compound	case	method	average QTAIM atomic charge of Mg [e]	average QTAIM atomic charge of Zr [e]	average QTAIM atomic charge of Hf [e]	average QTAIM atomic charge of O [e]
Mg-substituted polar orthorhombic Hf0.25Zr0.75O2 with Mg on 3.12% of cation sites and 1.56% of the O sites vacant to compensate it	stress-free, one quasi-random Zr24Hf7MgO63 cell	r2SCAN+rVV10	1.77	2.69	2.73	-1.36